{"compound": "Ti2Fe3Ge2", "space_group": "R3m", "system": "neutral Ge interstitial, 28-atom cell, from the pure elements", "method": "DFT (PBEsol)", "defect formation energy [eV]": -0.70}
{"compound": "ordered AgTe0.5S0.5", "space_group": "Cmc21", "system": "neutral vacant Ag site (Va(Ag)) (next to 3 Ag, 1 S and 2 Te), 32-atom cell, from the pure elements", "method": "DFT (PBEsol)", "defect formation energy [eV]": -0.08}
{"compound": "Mg2Zn2S3Se", "space_group": "Pm", "system": "neutral Se-on-S antisite defect (Se(S)) (site 1 of 3), 32-atom cell, from the pure elements", "method": "PET-OMat-S+D3(BJ) (machine-learned potential)", "defect formation energy [eV]": 0.43}
{"compound": "Ba2Mg6Ge3", "space_group": "P31m", "system": "neutral vacant Ba site (Va(Ba)), 33-atom cell, from the pure elements", "method": "PET-OMAD-S (machine-learned potential)", "defect formation energy [eV]": 2.83}
{"compound": "CsRbHgTe", "space_group": "F-43m", "system": "neutral vacant Rb site (Va(Rb)), 32-atom cell, from the pure elements", "method": "r2SCAN+D4", "remark": "doubtful: it includes the strain energy of another functional's geometry", "defect formation energy [eV]": 2.62}
{"compound": "Hf5Ta2C7", "space_group": "P-1", "system": "neutral Hf-on-Ta antisite, 28-atom cell, from the pure elements", "method": "PET-OMAD-S (machine-learned potential)", "defect formation energy [eV]": -0.43}
{"compound": "Cd3HgSe4", "space_group": "Pmc21", "system": "neutral Hg interstitial, 32-atom cell, from the pure elements", "method": "DFT (PBEsol)", "defect formation energy [eV]": 1.25}
{"compound": "Ta3Mo5", "space_group": "Im-3m", "system": "neutral vacant Ta site (Va(Ta)), 32-atom cell, Ta-rich", "method": "mBEEF", "remark": "doubtful: it includes the strain energy of another functional's geometry", "defect formation energy [eV]": 5.09}
{"compound": "Y8GeSe3S3", "space_group": "R-3m", "system": "neutral C interstitial, 30-atom cell, from the pure elements", "method": "HSE06 hybrid DFT", "remark": "doubtful: it includes the strain energy of another functional's geometry", "defect formation energy [eV]": -0.95}
{"compound": "CsCaSbCl6", "space_group": "P312", "system": "neutral O in an interstitial position (O(i)), 27-atom cell, from the pure elements", "method": "MS-B86bl", "remark": "doubtful: it includes the strain energy of another functional's geometry", "defect formation energy [eV]": 0.66}
{"compound": "Hf3TiS2Se6", "space_group": "C2/m", "system": "neutral Se-on-S antisite defect (Se(S)), 36-atom cell, from the pure elements", "method": "PET-OMat-S+D3(BJ) (machine-learned potential)", "defect formation energy [eV]": 0.53}
{"compound": "Ti5Co3", "space_group": "P63/mcm", "system": "neutral Ti-on-Co antisite defect (Ti(Co)), 32-atom cell, Co-rich", "method": "HSE06 hybrid DFT", "remark": "doubtful: it includes the strain energy of another functional's geometry", "defect formation energy [eV]": 1.02}
{"compound": "RbMnO6I", "space_group": "P312", "system": "neutral vacant O site (Va(O)), 27-atom cell, from the pure elements", "method": "HSE06 hybrid DFT", "remark": "doubtful: it includes the strain energy of another functional's geometry", "defect formation energy [eV]": 2.03}
{"compound": "ScNb2Si2", "space_group": "P4/mbm", "system": "neutral vacant Nb site (Va(Nb)), 30-atom cell, from the pure elements", "method": "PET-OMat-S (machine-learned potential)", "defect formation energy [eV]": 3.19}
{"compound": "Ca5Zn2Al", "space_group": "Fmmm", "system": "neutral Al-on-Zn antisite defect (Al(Zn)), 32-atom cell, from the pure elements", "method": "PET-OMat-S (machine-learned potential)", "defect formation energy [eV]": 0.18}
{"compound": "RuRh3Co2Al6", "space_group": "P4/mmm", "system": "neutral Co vacancy, 48-atom cell, from the pure elements", "method": "r2SCAN+rVV10", "remark": "doubtful: it includes the strain energy of another functional's geometry", "defect formation energy [eV]": 1.50}